Calculated properties

## CaSn3 (space group Pm-3m)
DFT-r2SCAN results
states at the Fermi level: 0.24 per eV per atom